Calculated properties

crystal, symmetry, case, method, remark, result
Bi2Si2O7, C2/m, -0.5% biaxial strain in the (001) plane, DFT-PBEsol, -, hole effective mass m_h* harmonically averaged over directions 0.894 m0; strain energy E_s 0.359 meV per atom; mean in-plane stress σ_∥ (positive = tensile) -0.761 GPa
Ba2Bi2O7, No. 12, -3.6% biaxial strain in the (010) plane, DFT-PBEsol, doubtful, hole effective mass m_h* harmonically averaged over directions 1.818 m0
kesterite-type Cu2ZnGeS4, -, -, AM05, -, hole effective mass m_h* harmonically averaged over directions 0.360 m0
MgGa2HfO6, No. 146, -, rSCAN, doubtful, hole effective mass m_h* harmonically averaged over directions 2.272 m0